Calculated properties

Task: estimate the r2SCAN on HSE06 geometries result for a vacancy of Al next to a vacancy of O in θ-Al2O3 [C2/m] (charge 0, spin 1/2, on the Al site with 4 O at a mean 1.77 Å and the O site with 3 Al at a mean 1.83 Å, about Cs symmetry, nucleus: Al with 4 O at 1.75 to 1.80 Å, 4.32 Å from the atom with the most spin, mean of 2 alike) (remark: the isotropic part lacks core polarization).
Answer: isotropic ²⁷Al hyperfine coupling a 0.63 MHz and axial ²⁷Al hyperfine coupling b (A∥ = a + 2b) 0.33 MHz

Q: What does PBEsol on HSE06 geometries give for a N interstitial (N_{i}) in w-AlN (charge -2, spin 1/2, about Cs symmetry, nucleus: Al with 4 N at 1.75 to 1.92 Å, 1.75 Å from the atom with the most spin) (remark: this charge is never the stable one; the isotropic part lacks core polarization)?
A: The isotropic ²⁷Al hyperfine coupling a is -14.3 MHz and the axial ²⁷Al hyperfine coupling b (A∥ = a + 2b) is 2.48 MHz.